SiH2Cl2 adsorbed on Si-terminated NbSi2(10-12) precovered with 9.1 Cl per nm², 1.53 nm² cell
functional: optB88-vdW//rev-vdW-DF2
remark: the same calculation in rev-vdW-DF2 missed its lab check on clean surfaces; the surface itself rearranges; the layer rearranges into a lower form than its reference; an adsorbed state may be short-lived; it may split as it lands; the layer has a lower arrangement that the search missed; the search may have missed a lower arrangement of the layer; may include a further rebuilding of the surface
adsorption energy, with more negative values meaning stronger binding: -0.48 eV

substitutional Ti on the Ta site in amorphous Ta39Al14N47, mean of the per-site values
functional: RPBE on r2SCAN geometries
remark: not checked against measurements; a learned potential made the glass
substitution energy relative to bulk Ti and bulk Ta: -0.92 eV

W substituting for Al at the Σ7 (321)[-111] symmetric tilt grain boundary in CsCl-type RuAl, 3.0 solute atoms per nm²
functional: LAK + Landauer transport
remark: the same calculation in r2SCAN missed its lab check on pure metals' clean boundaries; the solute hardly binds there; the solute's site lies off the boundary plane; may not be converged
change in specific resistance relative to the clean grain boundary: 0.87 fΩ m²
areal resistance: 2.05 fΩ m²
mean electron reflectance: 73.6 %
conductance per area from the Landauer formula: 0.3593 ×10¹⁵ S/m²

CHCHCHCHCCHCH* → CHCHCCHCCHCH* + H*, Al/Cu-terminated η2-CuAl(001), axes b < c < a
functional: rev-vdW-DF2
d(C–H) at the transition state for the bond being cleaved: 1.60 Å
magnitude of the imaginary vibrational wavenumber at the saddle point, slab kept rigid: 895 1/cm
net Bader charge of the adsorbate at the transition state: -3.23 e
ZPE difference between transition state and initial state: -0.20 eV

amorphous InGaZnO_x (In/Ga/Zn molar ratio 4/1/1), O atom (bonded to 2 Ga and 1 Zn; 2.48 Å from the defect) at an O vacancy with one H 4.2 Å away (charge -1; as H on metal; the missing O was bonded to 1 In and 2 Ga; the metals nearest to the vacant site are Zn at 1.7 Å, In at 1.8 Å, In at 2.3 Å, In at 2.4 Å and Ga at 3.5 Å)
functional: r2SCAN
remark: not checked against measurements; a learned potential made the glass; metals trap two of the electrons, and in HSE06 such forms are almost never as stable as charge +1; without the cell's charged background, about 0.2 eV higher per unit of positive charge; with the core hole its sign may differ
initial-state O 1s core-level shift (CLS) from the mean O binding energy in the defect-free film: 0.14 eV
initial-state ΔBE(O 1s) vs. the same atom without the defect: -0.14 eV

Zr diffusion along the Σ3(112)[1-10] symmetric tilt GB in bcc Mo
functional: r2SCAN
remark: this method missed its lab check
Q along [1-10] (formation + migration): 3.99 eV
Q along [11-1] (formation + migration): 4.05 eV
activation energy in the easiest direction minus the bulk value: -0.35 eV
activation energy in the easiest direction minus the bulk value, plus the segregation energy: -0.41 eV

YAl3N4 (Cm), Pd on Y's site, an ordered alloy
functional: DD-RSH-CAM
Pd–N nearest-neighbour bond length for charge +3: 1.81 Å
Δr(Pd) from the lattice site, q = +3: 0.68 Å
Pd–N nearest-neighbour bond length for charge +1: 1.92 Å
Δr(Pd) from the lattice site, q = +1: 0.02 Å
Pd–N nearest-neighbour bond length for charge 0: 2.05 Å
Δr(Pd) from the lattice site, q = 0: 0.06 Å

clean Ir(111), Si atom (in a molecule with no bond to the surface; bonded to 3 Cl and Si; one of 2 alike) of intact adsorbed Si2Cl6, 0.98 nm⁻² coverage
functional: r2SCAN+rVV10
remark: at best metastable, as a reacted form is lower
min. Si-Cl bond distance: 2.03 Å
maximum Si–Cl bond length: 2.04 Å
interatomic distance between bonded Si atoms: 2.36 Å
height along the surface normal, measured from the adsorbate-free slab's topmost heavy atom: 4.3 Å

•N≡Ga3 center near the interface of HfO2 on GaN(0001), distance from interface 2 1.3 Å, within GaN, (000-1) N-face in contact with HfO2
functional: TASK
remark: one site in one model; shallow levels aren't counted
thermodynamically stable charge state for EF at the GaN valence band maximum: 0.00 e

monoclinic hafnium(IV) oxide (P21/c, #14), Sn_Hf–N_i complex, charge +2, spin 1/2, about C1 symmetry, nucleus: Hf with 7 O at 2.06 to 2.27 Å and 1 N at 2.38 Å, 2.38 Å from the atom with the most spin
functional: DD-PBE0 on HSE06 geometries
net spin within the atom's Voronoi cell: -0.007 electrons

non-crystalline In-Zn oxide of metal composition In:Zn = 1:1, O atom (bonded to 3 In and 1 Zn; 2.00 Å from the defect) at an O vacancy (charge +2; the missing O was bonded to 3 In and 1 Zn; nearest metals Zn at 1.8 Å, In at 2.5 Å, In at 2.7 Å, In at 2.7 Å and Zn at 3.0 Å)
functional: r2SCAN
remark: not checked against measurements; a learned potential made the glass; includes a lasting rearrangement of the glass; without the cell's charged background, about 0.2 eV higher per unit of positive charge; with the core hole its sign may differ
initial-state O 1s core-level shift (CLS) from the mean O binding energy in the defect-free film: 0.10 eV
initial-state ΔBE(O 1s) vs. the same atom without the defect: 0.31 eV

shorted capacitor of polar (Pca21) Hf0.5Zr0.5O2 (001) on Ti-ended TiN(111) and under Nb-ended NbN(111), 8 cation planes thick, ordered alloy, rock-salt TiN and rock-salt NbN strained to fit the film, abrupt single-domain model, polarization counted from cubic fluorite, at the bottom electrode
functional: RPBE on r2SCAN+rVV10 geometries
remark: the same calculation in r2SCAN+rVV10 missed its lab check; an electrode reconstructed; a band edge may be pinned at the Fermi level; electrons in the film probably pin an interface's barrier; includes any change in the interface's bonding
change in electron Schottky barrier height on polarization reversal (P away from minus toward the electrode): 0.42 eV

substrate-free SnO2 film (tetragonal rutile, P42/mnm) with (110) orientation and 4 layers of cations, 2×1 lateral supercell (A = 43 Å²), top and bottom surfaces each carrying 2 HF
functional: r2SCAN+rVV10
remark: not checked against measurements; sensitive to the arrangement of H
magnitude of the vacuum-level step across the film: 0.00 eV
change in ionization potential relative to the bare film (from the bulk VBM, averaged over both surfaces): 0.21 eV

Nb (Im-3m), Sn on Nb's site at the 1/2⟨111⟩ edge dislocation, Burgers vector 1/2⟨111⟩, line along ⟨112⟩, glide plane (110), one defect per 8.0 Å of line
functional: PBEsol
remark: the same calculation in r2SCAN missed its lab check in other metals
defect–dislocation interaction energy, with attraction counted as positive: 0.08 eV

rhombohedral dibismuth triselenide (R-3m, #166), Sn_Bi defect
functional: DD-RSH-CAM
Sn–Se nearest-neighbour bond length for charge +1: 2.68 Å
Δr(Sn) from the lattice site, q = +1: 0.17 Å

clean Co(0001), C atom (bonded to H, 2 C and Mo; C-C 1.45 to 1.46 Å, C-Mo 2.23 Å) of intact adsorbed Mo(C6H6)2, 1.19 nm⁻² coverage
functional: RPBE ΔSCF on r2SCAN+rVV10 geometries
remark: its lab check passed, but had no case like this; partly dissociated, with a bond stretched by over 18%
EB(C 1s) (EF = 0, calibrated to one experimental line): 283.78 eV

polar orthorhombic (Pca21) ZrO2 with Sr on 3.12% of the cation sites and W on 3.12% of the cation sites, stress-free, one quasi-random Zr30SrWO64 cell, uniform polarization reversal with the polar and spacer layers swapping roles
functional: HSE06 on r2SCAN+rVV10 geometries
remark: not checked against measurements
ferroelectric switching energy barrier: 27.8 meV per formula unit

ceria (CeO2) (Fm-3m), Sc on Ce's site, net spin 2 μB at charge +1 and 1 μB at charge 0
functional: DD-r2SCAN + one-dimensional multiphonon theory with HSE06 coupling
remark: the same atoms are lower as another defect; the carrier changes its orbital on the way; from an extrapolated curve; other routes probably dominate; such values missed their lab check badly, and real capture can be far faster
direct non-radiative multiphonon capture cross-section for electrons at 300 K, defect initially in charge state +1: 2.7e-20 cm²

gallium monophosphide, N_P–V_Ga complex, charge -1, C3v symmetry, atom: the defect's N, with 3 Ga as neighbours
functional: r2SCAN
remark: the cell may be too small
Einstein wavenumber ν̃_E in the stiffest direction with the remaining atoms held fixed: 605 1/cm
middle principal Einstein frequency of the atom with the rest of the lattice held fixed: 605 1/cm
lowest vibrational wavenumber from the single-atom partial Hessian (all other atoms frozen): 275 1/cm

amorphous SiOCN with 11 at.% H (Si40O40N18C10H14 model), reaction Si-N + H2S → Si-SH + H-N of one molecule with one Si-N bond, a single 1.81 Å bond taken as typical, Si under attack has 2 Si–O and 2 Si–N bonds, leaving N bridges 3 Si with angles of 106° and 127° to the attacked bond
functional: r2SCAN+rVV10
remark: this method missed its lab check on reaction energies; the glass is a bond-switching model
product-state energy with the free molecule plus empty glass as the zero of energy (negative = more stable): 1.27 eV

amorphous InGaZnO_x (In/Ga/Zn molar ratio 10/1/1), O atom (bonded to 4 In; to 3 In without the defect; 3.57 Å from the defect) at an O vacancy holding one H (charge -1; as H on metal; the missing O was bonded to 2 In and 1 Ga; nearest metals In at 1.6 Å, In at 2.1 Å, Ga at 2.4 Å, Zn at 3.6 Å and In at 3.9 Å)
functional: HSE06 on r2SCAN geometries
remark: such values missed their lab check; a learned potential made the glass; it may ionize in a larger cell; metals trap two of the electrons, and in HSE06 such forms are almost never as stable as charge +1
¹⁷O C_Q: 2.64 MHz

the aqueous equilibrium [Hf(OH)4(H2O)2] + C5H9NO4 ⇌ [Hf(C5H7NO4)(OH)2(H2O)2] + 2 H2O, ligand, in any protonation state: L-glutamate
functional: ωB97M-V/C-PCM//B3LYP-D4 with no outer waters
remark: not checked against measurements, and ωB97M-V/SMD's mean absolute error on binding constants is 9.3 log units
logarithm of the equilibrium constant (log_10 K) at 25 °C: 11.7

bare TiN (100) substrate, C atom (in C5H5; bonded to H and 2 C; C-C 1.39 to 1.43 Å; one of 2 alike) of reacted NiCp2 (split into C5H5Ni (on N) and C5H5 (on Ti)), 0.86 nm⁻² coverage
functional: r2SCAN+rVV10
remark: other products may be lower
C-H bond distance: 1.08 Å
height along the surface normal, measured from the adsorbate-free slab's topmost heavy atom: 2.8 Å

elementary step Ta(CH3)2(NH2)Cl2* → Ta(CH3)2(NH)Cl2* + H* on the N-terminated (10-11) surface of ε-phase TaN
functional: harmonic transition-state theory on optB88-vdW//rev-vdW-DF2
remark: the same calculation in rev-vdW-DF2 missed its lab check on barriers; a bond is so stretched that an adsorbate may be little more than its pieces; the barrier may be far too high, as the path may not begin at the reactant's lowest pose
log10 of the rate constant of the forward reaction in s⁻¹ at 200 °C: 2.2
log10 of the rate constant of the forward reaction in s⁻¹ at 300 °C: 4.4
log10 of the rate constant of the forward reaction in s⁻¹ at 400 °C: 5.9

cyclo[C(CH3)(NCH3)N(CH3)SiH] on Ni/Si-terminated NiSi(010) (b < a < c)
functional: rev-vdW-DF2
remark: this method missed its lab check; some starts fell apart, so it may be short-lived
formation energy with CH4(g), NH3(g), SiH4(g) and H2(g) as reference species: 2.54 eV

clean Cu(100), Si atom (in SiH3; bonded to 3 H, and to 4 Cu of the surface; one of 2 alike) of reacted Si2H6 (split into 2 × SiH3 (on Cu)), 0.99 nm⁻² coverage
functional: r2SCAN on r2SCAN+rVV10 geometries
remark: other products may be lower
ground-state Bader charge of Si: 1.63 e
Bader charge on Si in the core-hole state, including the charge of the hole: 0.61 e
gain in QTAIM electron population of the adsorbate due to the core hole (exaggerates the charge transfer): 1.06

In/La co-substituted wurtzite AlN with cation-site fractions of 16.7% In and 16.7% La, σ = 0, Al32In8La8N48 SQS (one configuration), homogeneous P reversal, wurtzite → h-BN-like → inverted wurtzite
functional: PBEsol
remark: the same calculation in r2SCAN+rVV10 missed its lab check; real films switch at far lower fields
forward intrinsic coercive field (maximum-slope estimate from the switching path): 30.6 MV/cm
intrinsic coercive field from max. dE/dP along the path, backward switching: 32.7 MV/cm

hydroxylated (010) face of beta-Ga2O3 bearing 5.8 terminal and 5.8 bridging OH groups per square nanometer, N atom (in C4H13N2OSn; bonded to 2 C and Sn, and to Ga of the surface) of the adsorbed product of the step O-Sn(NMe2)3* + H2O → O-Sn(NMe2)2(OH)* + HNMe2 (earlier: Sn(NMe2)4 binds at O-H and loses NMe2 as HNMe2), 0.73 nm⁻² coverage
functional: PBEsol ΔSCF on r2SCAN+rVV10 geometries
remark: its lab check passed, but had no case like this; the product may have lower forms
N 1s BE (vs. E_vac of the adsorbate-free surface, one-point calibration to experiment): 403.90 eV

single Au adatom on the Zn(0001) surface
functional: r2SCAN+rVV10
nearest-neighbor Zn distance at the saddle point of the minimum-barrier hop: 2.51 Å
adatom z coordinate at the saddle point of the easiest hop, with the clean surface's topmost atom at z = 0: 2.12 Å
Bader charge at the saddle point of the lowest-barrier hop: -0.54 e
magnitude of the Hirshfeld atomic spin population N↑ − N↓ of the adatom at the easiest hop's saddle point: 0.00 Bohr magnetons

near-interface interstitial H atom in the Al2O3-on-Al0.25Ga0.75N(0001) stack, 5.0 Å into the Al0.25Ga0.75N from interface 2, the N face, (000-1), of Al0.25Ga0.75N against Al2O3, bonded to 1 N at charge +1, bonded to 2 Al + 1 Ga at charge -1, Fermi level at the VBM of Al0.25Ga0.75N, against H2 molecules
functional: HISS
remark: one site in one model; not checked against measurements
E_form(q = +1): -2.07 eV
E_form(q = 0): 3.06 eV
E_form(q = -1): 5.34 eV

perovskite BaTiO3:La,N (1 La_Ba + 1 N_O per 8 f.u.), zero-stress geometry with Cm symmetry, lowest-energy atomic arrangement found, axes chosen so that apc ≤ bpc ≤ cpc
functional: r2SCAN+rVV10
remark: not checked against measurements
length of lattice vector a: 3.976 Å
b: 3.976 Å
c-axis lattice constant: 4.031 Å
cell volume divided by the number of formula units: 63.74 Å3
⟨B–X–B⟩ angle (B = octahedral cation, X = bridging anion): 172.7 °
max. cell-angle deviation from 90°: 0.1 °

a bilayer of ZrSSe (S-Zr-Se from the bottom) midway between AbC AbC and AbC BcA stacking, sites lettered from the bottom, anions in capitals
functional: optB86b-vdW
remark: not checked against measurements; sensitive to the choice of valence shells
ΔE_stack vs. AbC AbC: 29.29 meV per unit cell
perpendicular distance between facing atomic planes of neighbouring layers: 3.122 Å